Computed values

According to DFT-PBE, ordered Ba₀.₇₅Ca₀.₂₅Se [P3̄m1, no. 164] has a ρ of 4.62 g/cm³, an energy relative to competing phases of 83 meV atom⁻¹ and an energy of cohesion of 4.24 eV per atom. According to r²SCAN+rVV10, As₂Cl₃F₃ [P1̄, no. 2] has a ρ of 2.92 g/cm³, an energy relative to competing phases of 19 meV atom⁻¹ and an energy of cohesion of 3.17 eV per atom. At the r²SCAN+U level, FeP₂O₆ [I4₁22, no. 98] shows a ρ of 1.37 g/cm³. According to DFT (r2SCAN), Lu₃Rb₂AsS₄ [R3̄m, no. 166] has a ρ of 5.84 g/cm³, an energy relative to competing phases of 4 meV atom⁻¹ and an energy of cohesion of 4.94 eV per atom.